First-principles data

tetragonal rubidium azide (112) with a hexagonal indium nitride (11-20) overlayer | r2SCAN+rVV10 | ideal work of separation 0.56 J/m^2 | minimum interfacial distance 2.37 angstrom | interface dipole potential 1.85 eV